Simulation summary

formula; symmetry; system; functional; remark; surface energy [J/m2]
CdAl2SiP4; Pmn21; (010)-oriented surface; r2SCAN+rVV10; -; 0.9
Ag3CdAl2; P3m1; (10-11)-oriented surface; r2SCAN meta-GGA; -; 0.8
In16SnSe7S16; Cmm2; (201)-oriented surface; r2SCAN meta-GGA; may be polar; 0.4
CaYGaGeO6; Pm; (011) surface; r2SCAN+rVV10; -; 1.8